{"formula": "Cs3ZnCl5", "sg": "I4/mcm, no. 140", "xc": "DFT-PBE", "net magnetic moment [μB/atom]": 0.00}
{"formula": "Zn2SiSe4", "sg": "I-42m, no. 121", "xc": "HSEsol", "calculated least direct gap [eV]": 3.24, "density [g/cm³]": 4.82, "energy above competing phases [meV/atom]": 13}
{"formula": "Cl6O7", "sg": "C2", "xc": "r²SCAN+D4", "density [g/cm³]": 2.12}
{"formula": "CrVI2Cl2", "sg": "C2/c, no. 15", "xc": "r²SCAN+U+rVV10", "largest atomic moment [μB]": 3.48, "magnetisation [T]": 0.00, "lead of parallel spins over the best other order [meV per magnetic atom]": -3}
{"formula": "PbMg2Cl6", "sg": "P-31m, no. 162", "xc": "HSEsol", "calculated least direct gap [eV]": 5.17, "calculated band gap with spin-orbit coupling [eV]": 4.12, "density [g/cm³]": 3.51, "energy above competing phases [meV/atom]": 18}
{"formula": "NbMnH", "sg": "P4/nmm, no. 129", "xc": "DFT-r2SCAN", "largest atomic moment [μB]": 3.73, "magnetisation [T]": 0.00, "size of the spin polarisation at Fermi level [%]": 0.0, "lead of parallel spins over the best other order [meV per magnetic atom]": -56}
{"formula": "Ba2RhH5", "sg": "I4mm, no. 107", "xc": "DFT-HSE06", "calculated band gap [eV]": 0.82}
{"formula": "Th3Al2C2", "sg": "I4/mmm, no. 139", "xc": "DFT-r2SCAN", "formation energy [eV/atom]": -0.45}
{"formula": "LaBiO2Cl2", "sg": "P21/m", "xc": "r²SCANh", "volume [Å³/atom]": 19.4}
{"formula": "Na3Fe5O8", "sg": "P-4, no. 81", "xc": "r²SCAN+rVV10", "formation energy [eV/atom]": -1.66}
{"formula": "Na2CoSe2", "sg": "Ibam, no. 72", "xc": "DFT-r2SCAN", "bipolar splitting [eV]": 0.00}
{"formula": "YOs2Si2", "sg": "I4/mmm", "xc": "r²SCAN+rVV10", "formation energy [eV/atom]": -0.78}